Simulation summary

rutile tin(IV) oxide (space group #136), Ni atom occupying a Sn lattice site, charge state 0; DFT (r2SCAN) (remark: such values missed their lab check, which had only other elements); initial-state Sn 3d binding-energy shift from the perfect crystal (mean over 2 atoms 3.1 Å from the defect's centre) -0.01 eV; initial-state Sn 3d binding-energy shift from the perfect crystal (mean over 3 atoms 3.7 Å from the defect's centre) 0.01 eV; initial-state Sn 3d binding-energy shift from the perfect crystal (one atom 4.8 Å from the defect's centre) -0.03 eV